Calculated properties

a-Ga-Zn-O (Ga:Zn = 1:1) containing an O_i defect, site with a peroxide configuration at q = 0, O–Ga and O–Zn bonds of 1.91 and 2.00 Å on one O and 1.89 and 2.32 Å on the other, respectively, E_F at the CBM, referenced to ½O2 by HISS (remark: a learned potential made the glass; not checked against measurements, and a related check on crystals missed; a single hole may be bound too weakly; one site in one model; a lower form of another sort isn't counted) -> defect formation energy E^f[X^q] for q = -1 -0.34 eV
atomic H adsorbed on Ru(0001) precovered with 2.0 tmm per nm², 1.02 nm² cell, tmm: trimethylenemethane by rev-vdW-DF2 (remark: this method missed its lab check on clean surfaces) -> ΔE_form, H2(g) reference -0.62 eV, ΔΔE_ads vs. clean surface (positive = weaker binding) 0.00 eV
SiHBr adsorbate on NbSi2(10-12), Si-terminated by rev-vdW-DF2 (remark: this method missed its lab check) -> formation energy w.r.t. SiH4(g) + HBr(g) + H2(g) -1.74 eV
CH3NC on Ni(111) by r²SCAN+rVV10//rev-vdW-DF2 (remark: the same calculation in rev-vdW-DF2 missed its lab check) -> formation energy w.r.t. CH4(g) + NH3(g) + H2(g) 2.66 eV